Computed values

Zr₂B [Cmcm]; Meep, on r²SCAN; dense L/S contrast of the mask 93.8 %; two-pitch best-focus delta of the mask 8.8 nm
LiMg₈Au₆ [R3̄]; Meep, on r²SCAN; dense L/S contrast of the mask 95.3 %; two-pitch best-focus delta of the mask 17.7 nm
SmThN₂ [R3̄m]; Meep, on r²SCAN; dense L/S contrast of the mask 99.7 %; two-pitch best-focus delta of the mask 10.9 nm
Au₂Ga₃ [P6₃/mmc]; Meep, on r²SCAN; dense L/S contrast of the mask 93.9 %; two-pitch best-focus delta of the mask 13.3 nm
La₂NiRhO₆ [P2₁/c]; Meep, on r²SCAN with the gap of HSE06; dense L/S contrast of the mask 100 %; two-pitch best-focus delta of the mask 13.6 nm
Pr₃Hg₈ [R3̄m]; Meep, on r²SCAN; dense L/S contrast of the mask 94.7 %; two-pitch best-focus delta of the mask 15.6 nm
LiTl [Fd3̄m]; Meep, on r²SCAN; dense L/S contrast of the mask 95.2 %; two-pitch best-focus delta of the mask 20.5 nm
PbGe₃ [P4̄m2]; Meep, on r²SCAN; dense L/S contrast of the mask 92.2 %; two-pitch best-focus delta of the mask 15.6 nm